Q: What does r2SCAN+rVV10 give for the ligand transfer F* + BCl3 → Cl* + BFCl2, which hands Cl to a top Ga atom (originally bonded to 5 F) on GaF$_3$(01$\bar{1}$2) slab at its fivefold-coordinated site (2.01 nm² supercell) (remark: this method missed its lab check on barriers; a lower path may exist; the ligand ends on another atom; the saddle may be that of another motion)?
A: The effective activation energy E$_a$,eff (largest uphill climb from any state to a later one, desorption included) is 0.34 eV.